First-principles data

At the HSE06 hybrid DFT level, Rb3MgF6 [I4/m] shows a calculated bandgap energy of 0.27 eV.

At the HSE06 hybrid DFT level, PbUSn2S6 [R3] shows a calculated bandgap energy of 1.27 eV.

According to r2SCAN meta-GGA, LiSn2F5 [Cc] has a calculated bandgap energy of 3.57 eV.

According to HSE06 hybrid DFT, BaCrSe2 [P4/nmm] has a calculated bandgap energy of 0.78 eV.

According to r2SCAN meta-GGA, Pd2ZnAl [Fm-3m] has a calculated bandgap energy of 0.00 eV.

According to HSE06 hybrid DFT, Fr2NaCoH6 [P-3m1] has a calculated bandgap energy of 3.90 eV.

At the r2SCAN meta-GGA level, HfCu2Zn2 [Pmmn] shows a calculated bandgap energy of 0.00 eV.

At the HSE06 hybrid DFT level, CrTiSbO6 [P4_2nm] shows a calculated bandgap energy of 3.36 eV.

At the r2SCAN+rVV10 level, C12H4F4I2N2 [P-1] shows a calculated bandgap energy of 2.38 eV.

At the HSE06 hybrid DFT level, Cu2AlBS4 [I-4] shows a calculated bandgap energy of 3.00 eV.

At the HSE06 hybrid DFT level, K3Ag2PbCl9 [P-3m1] shows a calculated bandgap energy of 0.00 eV.

At the HSE06 hybrid DFT level, K2NaEuCl6 [R-3m] shows a calculated bandgap energy of 2.56 eV.

According to HSE06 hybrid DFT, NaTlReF6 [P-31c] has a calculated bandgap energy of 4.15 eV.

At the HSE06 hybrid DFT level, Fr2NaCmF6 [Fm-3m] shows a calculated bandgap energy of 6.15 eV.

According to r2SCAN meta-GGA, CaAu4Zn2 [I4/mmm] has a calculated bandgap energy of 0.00 eV.

Experiment gives LiSrAl3N4 (P-1) an optical gap of 4.7 eV. According to r2SCAN meta-GGA, LiSrAl3N4 [P-1] has a calculated bandgap energy of 3.45 eV.

At the HSE06 hybrid DFT level, C16H16N2O3S [P-1] shows a calculated bandgap energy of 3.32 eV.

At the HSE06 hybrid DFT level, CrNbF6 [I4/mmm] shows a calculated bandgap energy of 2.49 eV.

At the r2SCAN meta-GGA level, CsTl(SO4)2 [P-3] shows a calculated bandgap energy of 3.15 eV.

At the HSE06 hybrid DFT level, KSrUCl6 [P-31c] shows a calculated bandgap energy of 3.33 eV.

According to HSE06 hybrid DFT, CaFe2AmO6 [P2_1] has a calculated bandgap energy of 2.20 eV.

At the HSE06 hybrid DFT level, Tl2CdGeBr6 [R3] shows a calculated bandgap energy of 2.38 eV.

According to r2SCAN meta-GGA, Zr6RhGe2 [P-62m] has a calculated bandgap energy of 0.00 eV.

According to HSE06 hybrid DFT, PdTiO4 [Cmmm] has a calculated bandgap energy of 1.26 eV.

At the r2SCAN meta-GGA level, Ni3RhGe4 [Pm] shows a calculated bandgap energy of 0.00 eV.

At the HSE06 hybrid DFT level, NaTl2GdF6 [I4/m] shows a calculated bandgap energy of 5.34 eV.

According to HSE06 hybrid DFT, Pb3SnBr8 [R-3m] has a calculated bandgap energy of 2.88 eV.

At the HSE06 hybrid DFT level, Li3CrH6 [R-3c] shows a calculated bandgap energy of 3.96 eV.

At the r2SCAN meta-GGA level, Sc2Cu2Zn15 [R-3m] shows a calculated bandgap energy of 0.00 eV.

According to HSE06 hybrid DFT, RaPtAsO6 [P312] has a calculated bandgap energy of 0.95 eV.

At the HSE06 hybrid DFT level, Ba2VO4 [P2_1/c] shows a calculated bandgap energy of 2.56 eV.

According to HSE06 hybrid DFT, PbPtBr6 [C2/c] has a calculated bandgap energy of 2.53 eV.